## dhcp Pd [P63/mmc], +1% biaxial strain in the (0001) plane
WC results
electronic DOS in a window of about ±0.2 eV centered on the Fermi energy: 2.296 states/eV per atom
⟨v_F⟩: 2.174 10⁵ m/s

## Si5C3Ge2 [I-4m2], +1.2% uniaxial strain along [001]
r²SCAN results
electronic DOS in a window of about ±0.2 eV centered on the Fermi energy: 0.207 states/eV per atom